Simulation summary

DFT (PBE) gives Zr substituting for Nb in A15 Nb3Ge in Pm-3n (1 in 24) (remark: doubtful: the average over energy may be far from the value at the Fermi level itself, and can even change the other way) an electronic density of states near the Fermi level (within about 0.4 eV) of 1.065 states/eV per atom.